Simulation summary

| formula | system | functional | remark | vertical luminescence energy for valence-band hole capture, initial defect charge -2 [eV] | vertical hole photoionization energy of the defect in charge state -1 [eV] |
|---|---|---|---|---|---|
| baddeleyite-type hafnium dioxide | H interstitial defect paired with a H interstitial defect, net spin 1 μB at charge -1 and 0 μB at charge -2, in a metastable form at charge -1 | hybrid DFT (HSE06) | one charge is never the lowest (negative U); it has rearranged away from the named sites; the pair isn't bound at some charges; the host also self-traps holes; such energies were too low in their lab check | 1.27 | 4.82 |